Computed values

## Co3ZnC [R-3m], Mg substituting for Zn, 1 in 7
BEEF-vdW results
density of states N(E) averaged over approximately E_F ± 0.4 eV: 0.935 states/eV per atom
spin polarization near E_F: -30.08 %
total magnetic moment per cell: 7.753 μB
maximum spin magnetic moment on a single atom: 0.431 μB

## CuPd2Mg (110) surface [Fm-3m, No. 225], 6.4 Å film
r²SCAN results
mean nearest-neighbor separation: 2.596 angstrom
film thickness measured between the outermost atomic centers: 4.545 angstrom
shortest interatomic contact: 2.552 angstrom

## Mg4SnTe2Se3 [Cm]
GGA-PBEsol results
remark: doubtful: the cell and its end members may not have kept one structure
E_mix (ref. Mg4SnTe5 and Mg4SnSe5, both Imm2): -4.914 meV atom⁻¹

## SnPbSe2 [R3m, No. 160], atomically thin sheet, 1 layer
LAK results
remark: doubtful
electron affinity χ: 4.99 eV

## Cu6Au5Pt [Immm, No. 71]
PET-OMat-S (machine-learned potential) results
Hill-averaged shear modulus G_H: 40.09 GPa
VRH-averaged elastic modulus E: 110.3 GPa
VRH Poisson's ratio: 0.376
speed of sound (longitudinal, polycrystalline): 3.702 km s⁻¹
polycrystalline transverse sound velocity: 1.649 km s⁻¹
Debye temperature derived from elastic moduli: 226.4 K

## Sn3GeS3Se5 [P3m1, No. 156], Cr on the Sn site (Cr_Sn) (site 2 of 3), 1 in 12
r²SCAN results
total magnetic moment per cell: 2.041 μB
maximum spin magnetic moment on a single atom: 2.896 μB

## IrMnSi2 [C2/m, No. 12]
GGA-PBEsol results
density of states N(E) averaged over approximately E_F ± 0.4 eV: 0.312 states/eV per atom
Hill-averaged shear modulus G_H: 109.3 GPa
VRH-averaged elastic modulus E: 287.8 GPa
VRH Poisson's ratio: 0.317
speed of sound (longitudinal, polycrystalline): 6.192 km s⁻¹
polycrystalline transverse sound velocity: 3.206 km s⁻¹

## Ga5IrU [P4/mmm, No. 123]
CAM-B3LYP results
remark: doubtful
theoretical maximum bandgap in the neighbourhood of the Fermi energy: 1.089 eV
theoretical energy gap between occupied and unoccupied states: 1.089 eV

## PdTa5 (010) surface [Cmmm, No. 65], 6.7 Å film
r²SCAN results
mean nearest-neighbor separation: 2.753 angstrom
film thickness measured between the outermost atomic centers: 4.460 angstrom
shortest interatomic contact: 2.729 angstrom

## MnS2O6F2 [P-3, No. 147], neutral vacant F site (Va_F), 33-atom cell, from the pure elements
rVV10 results
defect formation enthalpy ΔH_f: 2.81 eV

## NiPd5GeSi2 (010) surface [Amm2, No. 38], 16.9 Å film
r²SCAN results
E_vac − E_F: 4.65 eV

## Sc2ZnAl3 [R-3m], Lu substituting for Sc, 1 in 8
BEEF-vdW results
substitution energy: 0.09 eV

## MgTl2SnS4 [I-42m]
GW (G0W0 from HSE06) results
theoretical maximum bandgap in the neighbourhood of the Fermi energy: 1.955 eV
theoretical energy gap between occupied and unoccupied states: 1.955 eV

## Mo3NbSe7Te [P1, No. 1], W on the Mo site (W_Mo) (next to 5 Se and 1 Te), 1 in 6
HSE06+D3(BJ) results
density of states N(E) averaged over approximately E_F ± 0.4 eV: 0.277 states/eV per atom

## RhMnCaP2 (100) surface [I-4m2, No. 119], 3.9 Å film
PBEsol+SOC results
density of states N(E) averaged over approximately E_F ± 0.2 eV: 0.611 states/eV per atom
maximum spin magnetic moment on a single atom: 3.293 μB
largest magnitude of the atomic orbital moment μ_L: 0.023 μB

## Cu2Pt3Mo (101) surface [P4/mmm, No. 123], 10.7 Å film
r²SCAN results
E_vac − E_F: 5.05 eV

## Pb7Ge5O16 [Pm, No. 6]
GGA-PBEsol results
E_mix (ref. Pb3O4 and Ge3O4, both P42/mbc): 155.5 meV atom⁻¹

## CuFrCl3 [C2/c, No. 15], Br on the Cl site (Br_Cl) (5-fold site), 1 in 18
HISS results
remark: doubtful
theoretical maximum bandgap in the neighbourhood of the Fermi energy: 3.323 eV

## MgCaP (100) surface [I4/mmm, No. 139], 6.1 Å film
r²SCAN results
E_vac − E_F: 3.37 eV

## Ni3Ru3CuMo [Pmm2, No. 25]
r²SCAN results
bulk modulus B_0: 247 GPa

## Bi2IrLiO6 [R3, No. 146], Sb on the Bi site (Sb_Bi) (site 2 of 2), 1 in 6
r2SCAN+SOC results
density of states N(E) averaged over approximately E_F ± 0.4 eV: 0.320 states/eV per atom

## Ti3Zr3Ge2P [P-62m, No. 189], W on the Ti site (W_Ti), 1 in 9
TM results
density of states N(E) averaged over approximately E_F ± 0.4 eV: 0.572 states/eV per atom

## SnAg3 [Imm2, No. 44]
DFT-LDA results
density of states N(E) averaged over approximately E_F ± 0.2 eV: 0.301 states/eV per atom
⟨v_F⟩: 9.859 10⁵ m/s

## Pb2STe [R3m]
MACE-MPA-0 (machine-learned potential) results
formation energy per atom: -0.41 eV per atom

## In5AlP5As [Cm], neutral O interstitial, 36-atom cell
r²SCAN results
theoretical maximum bandgap in the neighbourhood of the Fermi energy: 1.246 eV
theoretical energy gap between occupied and unoccupied states: 1.246 eV

## Ba2GeO2Te2 [P21/m], (010) surface, 6.4 Å film
HSE03 results
electron affinity χ: 2.77 eV

## Mg3Y3Au2Al [P-62m], neutral Al-on-Au antisite, 27-atom cell, from the pure elements
GGA-PBEsol results
defect formation enthalpy ΔH_f: 1.17 eV

## stannite-type InZn2CuS4, Hg on the Zn site (Hg_Zn), 1 in 8
r2SCAN+D3(BJ)-ATM+SOC results
substitution energy: 1.54 eV

## Mo2TaS6 [Cm, No. 8]
r2SCAN+D3(BJ)-ATM results
density of states N(E) averaged over approximately E_F ± 0.2 eV: 0.274 states/eV per atom

## Zn6Cd4Te3SSe6 [Pm, No. 6]
HSE results
remark: doubtful: it includes the strain energy of another functional's geometry
E_mix (ref. Cd2Zn3S2Se3 and Cd2Zn3Te2Se3, both R3m): 13.91 meV atom⁻¹

## NiTiSi4 [C2/m, No. 12], neutral vacant Ti site (Va_Ti), 36-atom cell
HISS results
density of states N(E) averaged over approximately E_F ± 0.4 eV: 0.239 states/eV per atom

## ordered Hg0.5Zn0.5S (010) surface [Cm, No. 8], 7.9 Å film
r²SCAN results
E_surf: 0.34 J/m2